First-principles data

Y–O bond cleavage in YCl2(H2O)-OY(OH)2(H2O) (a cluster model of Y2O3) by HF in aqueous solution, 3 extra explicit H2O, [etchant] = 1 M, incoming ligand coordinates to the metal first / ωB97M-V/C-PCM//B3LYP-D4 (remark: this method missed its lab check; another path, with a much lower barrier, may be taken instead; the metal has fewer neighbors than in many solids, so may react far more easily than its film; the metal may hold too few waters; ωB97M-V's barriers on metals are below measured ones; forms with a further bridge, which can be much lower, were left out) / Gibbs free energy barrier at 25 °C (largest rise from the reactants or any preceding minimum): 60.9 kJ/mol / log10 of the pseudo-first-order Eyring rate constant per bond in s⁻¹ at 25 °C and 1 mol/L etchant: 2.1
aqueous oxidation of the Si-As bond of SiH2(OH)-AsH2 (a cluster model of arsenic-doped silicon) by ClO⁻, 3 additional explicit water molecules, 1 M etchant, single-step oxidation / ωB97M-V/C-PCM//B3LYP-D4 (remark: this method missed its lab check; only the oxidant's O transfer was searched, and its Cl transfer may be much faster) / Gibbs free energy barrier at 25 °C (largest rise from the reactants or any preceding minimum): 34.2 kJ/mol / log10 of the pseudo-first-order Eyring rate constant per bond in s⁻¹ at 25 °C and 1 mol/L etchant: 6.8
hydrolytic cleavage of the germanium–silicon bond of the SiGe model compound Ge(OH)3-SiH3 by H3O⁺ in aqueous acid, 3 additional explicit water molecules, 1 M etchant, dissociative pathway / PBE0-D3(BJ)/SMD//B3LYP-D4 (remark: this method missed its lab check; probably too high, as the hydronium must stay beside the bond; ωB97M-V's barriers for Ge and SiGe are far above those from measured etch rates) / Gibbs free energy barrier at 25 °C (largest rise from the reactants or any preceding minimum): 220.7 kJ/mol / log10 of the pseudo-first-order Eyring rate constant per bond in s⁻¹ at 25 °C and 1 mol/L etchant: -25.9
neutral aqueous hydrolysis of Ge(OH)3–OGe(OH)3 (a cluster mimicking GeO2) at the Ge–O bond, associative route in pure H₂O, 4 explicit waters in addition to the reactants / r2SCAN-D4/SMD//B3LYP-D4 (remark: this method missed its lab check) / Gibbs free energy barrier at 25 °C (largest rise from the reactants or any preceding minimum): 33.4 kJ/mol / log10 of the Eyring rate constant per bond (s⁻¹) in pure water at 25 °C: 6.9